{"formula": "amorphous SiO2 with 4.1 OH per nm²", "case": "SiH2I2 adsorbed on a full inhibitor layer of (dimethylamino)trimethylsilane (bound by SiMe3(NMe2) + H* → SiC3H9* + C2H7N; 2.8 per nm²), 1.45 nm² cell", "xc": "HSE06-D3(BJ)//r2SCAN+rVV10", "remark": "not checked against measurements; one patch of a glass that a learned potential made; the slab has a lower form", "adsorption energy of the intact molecule, negative when bound [eV]": -0.61}